| compound | symmetry | functional | result |
|---|---|---|---|
| Sr-Cu-In compound SrCuIn₂ | Cmcm, #63 | r2SCAN meta-GGA | ⟨ε2^inter⟩ (800–2500 nm) 28 |
| gadolinium molybdenum oxide (Gd₃MoO₇) | P2₁2₁2₁, #19 | r²SCAN+U shifted to the HSE06 gap | refractive index in the long-wavelength limit 2.22; optical dielectric constant 4.94; index of refraction at 589 nm 2.35; long-wavelength birefringence 0.073; birefringence at 589 nm 0.086; photon energy hν at the 1 per micron onset of direct absorption 2.20 eV |
| Mo-Cr-Mn compound MoCrMn | Imma, #74 | r2SCAN meta-GGA | average Mo Bader charge 0.16 e; average Cr Bader charge 0.07 e; average Mn Bader charge -0.23 e |
| La-Pd-Ag compound La₂PdAg | Amm2, #38 | r2SCAN meta-GGA | bandwidth of hyperbolic dispersion 0.00 eV; ⟨ε2^inter⟩ (800–2500 nm) 30 |
| Ba2PdZn2 | C2/m | r2SCAN meta-GGA | imaginary dielectric function ε2 (interband only) at 3 eV 6.0; imaginary dielectric function ε2 (interband only) at 5 eV 3.0 |
| Nb-Mo compound NbMo₅ | C2/m, #12 | r2SCAN meta-GGA | atomic volume 16.0 A^3/atom |
| rubidium uranium sulfide (Rb₂US₄) | I4/mmm, #139 | r²SCAN + spin-orbit coupling | spin-orbit-induced spin splitting in the valence band 0.00 meV; k-linear spin-splitting coefficient of the valence band 0.00 eV Å; spin-orbit-induced spin splitting in the conduction band 0.00 meV; spin-splitting coefficient α for conduction electrons 0.00 eV Å |
| CrTiSbO6 | P42nm | r²SCAN+U | net spin moment 0.00 μB/atom |